Calculated properties

HSE12 run on α-TeVO4 (space group P21/c), (001) surface, 12.1 Å film finished: electron affinity = 3.83 eV
HSE run on BaSr2Lu2O5Te (space group I4mm) finished: energy of formation = -3.02 eV/atom
WC run on orthorhombic MgSiN2 (space group Pna21), Se substituting for N (site 2 of 2), 6.25% Se finished: net spin moment of the cell = 1 μB, largest spin moment on one atom = 0.291 μB
N12 run on monoclinic K2TaNbO6 (space group Cm, no. 8), zirconium atom occupying a niobium lattice site, site fraction 1/4 (remark: doubtful: the moment doesn't fit the electron count, so bands are partly filled on this k-mesh) finished: net spin moment of the cell = 0.729 μB, largest spin moment on one atom = 0.044 μB
r²SCAN run on orthorhombic Mg5AgZn2 (space group Fmmm, no. 69), neutral vacant magnesium site (14-fold site), 32-atom supercell, elemental reference states finished: defect formation energy = 1.30 eV
PBEsol+DMFT run on Cr4GeC2P (space group P-6m2), Se substituting for P, 1 in 4 finished: largest lasting moment of a d shell in the paramagnet = 0.947 μB, largest instantaneous moment of a d shell = 2.154 μB
PBEsol+D3(BJ) run on In2Sb2Se3Te3 (space group P1), sheet, 1 layer (remark: doubtful: it includes the strain energy of another functional's geometry) finished: energy of formation = -0.09 eV/atom
HSE run on MnAl (space group Pm-3m) finished: density of states within about 0.4 eV of the Fermi level = 0.331 states/eV per atom, spin polarisation near the Fermi level = -55.70 %, largest spin moment on one atom = 3.915 μB; vs expt.: MnAl (τ, P4/mmm): ordered moment = 1.94 μB (for Mn)